DFT results

Mn4NiPd19Ga4 [I4/mmm] | DFT-LDA | density of states N(E) averaged over approximately EF ± 0.4 eV: 0.914 states/eV per atom | spin polarization ratio near the Fermi energy: 5.55 % | maximum local spin moment: 3.647 μ_B
Sr₂AuGe₃ [Fmmm], zinc-on-gold substitution, 1-in-4 replacement | HISS | density of states N(E) averaged over approximately EF ± 0.4 eV: 0.187 states/eV per atom
stannite-type Cu₂CdGeTe₄, lutetium-on-cadmium substitution, 1-in-4 replacement | DFT (r2SCAN) (remark: doubtful: it includes the strain energy of another functional's geometry) | substitution energy E_sub: -1.06 eV
TiSn₃S₆Se₂ [R3̄m], antimony-on-selenium substitution, 1-in-4 replacement | DFT (PBEsol) | reflectance at 589 nm: 34.64 % | index of refraction n for 589 nm light: 3.042 | extinction coefficient κ (λ = 589 nm): 1.510 | index of refraction n for 193 nm light: 1.547 | extinction coefficient κ (λ = 193 nm): 2.202
TiTa₅ [P2₁/m], (100) facet, 10.7-Å-thick slab | DFT (r2SCAN) | workfunction: 3.90 eV
Ba2GaAsP [Pmmn] | DFT (PBEsol) | density of states N(E) averaged over approximately EF ± 0.2 eV: 0.386 states/eV per atom
Cs₂Ni₃Te₄ [Fmmm] | PET-OMat-S (machine-learned potential) (remark: without LO-TO splitting) | highest phonon wavenumber at q = 0 (without LO–TO splitting): 253 cm-1
Pb₆SnS₇ [R3̄], arsenic-on-sulfur substitution (next to 6 Pb), 1-in-28 replacement | hybrid DFT (HSE06) | calculated gap between the highest occupied and lowest unoccupied levels: 0.000 eV
La₂WO₆ [P2₁/c], neutral vacant oxygen site (site 1 of 3), 36 atoms per supercell | hybrid DFT (HSE06) | largest host-atom relaxation distance: 0.320 Å
NiAgCu2In2 [P3m1], Cd substituting for Ag, 1 in 6 | DFT (PBEsol) | substitution energy E_sub: 0.00 eV
tetragonal spinel GeCu₂O₄, zinc-on-copper substitution, 1-in-8 replacement | HISS (remark: not the ground state) | calculated widest gap in the density of states around EF: 4.182 eV | calculated gap between the highest occupied and lowest unoccupied levels: 4.182 eV | net spin magnetization integrated over the cell: 7 μ_B | maximum local spin moment: 0.794 μ_B
RbLi₂F₃ [Immm], (100) facet, 3.8-Å-thick slab | r2SCAN+SOC | surface formation energy: 0.46 J/m^2
CaPtZnAl₂ [I4mm], neutral interstitial oxygen, pure-element reservoirs, 25-atom supercell | MACE-MPA-0 (machine-learned potential) | ΔEf: -3.59 eV
BaBi₅ [Immm] | DFT (PBEsol) (remark: doubtful: it relaxed to a cell whose proportions differ from the given one's by over 8%) | density of states N(E) averaged over approximately EF ± 0.2 eV: 0.628 states/eV per atom | arithmetic mean of the Voigt and Reuss shear moduli: 13.35 GPa | E_VRH: 35.93 GPa | ν (Hill average): 0.346 | longitudinal wave velocity of the polycrystalline aggregate: 2.398 km/s | transverse sound velocity vt of the polycrystalline aggregate: 1.165 km/s
Rh₆SnSb [Fm3̄m], arsenic-on-tin substitution, 1-in-4 replacement | r2SCAN+SOC | density of states N(E) averaged over approximately EF ± 0.4 eV: 0.837 states/eV per atom
MgHg2Zn5S8 [P3m1], neutral S vacancy (site 8 of 8), 48-atom cell, from the pure elements | r2SCAN+D3(BJ)-ATM | ΔEf: 4.24 eV
ThCr2Si2-type LaCo₂Si₂, neutral cobalt-on-silicon antisite defect, 25 atoms per supercell | rMS-RPBEl | density of states N(E) averaged over approximately EF ± 0.4 eV: 0.689 states/eV per atom
SrCuGe [P63/mmc], (11-20) surface, 4.1 Å film | HISS (remark: doubtful: it includes the strain energy of another functional's geometry) | surface formation energy: 0.91 J/m^2
ordered In₀.₅Ga₀.₅As₀.₅Sb₀.₅ [P3m1] | DFT (PBEsol) | atomic volume: 28.4 Å³ per atom
CoNi₃B₄ [Cm] | RPA@r2SCAN | formation enthalpy: -0.18 eV/atom
Y2Ni4CuAs3 [P-4m2] | DFT-LDA | density of states N(E) averaged over approximately EF ± 0.4 eV: 0.577 states/eV per atom
Al4P2BiAs [I-4] | DFT (PBEsol) | formation enthalpy: -0.32 eV/atom
BaLaSi2 [Cmcm] | DFT (PBEsol) | density of states N(E) averaged over approximately EF ± 0.2 eV: 0.704 states/eV per atom
Co₂PtPdSi₂ [P4mm] | DFT (PBEsol) | bulk modulus: 230 GPa